First-principles data

According to r2SCAN, K2Sn(NH2)6 in R-3 has a mean atomic volume of 11 A^3/atom.